Calculated properties

## Sr2SiGeF2 (Cm, monoclinic)
MS2 results
remark: doubtful: it includes the strain energy of another functional's geometry
energy of mixing from SrGeF and SrSiF in the R-3m structure: 11.04 meV/atom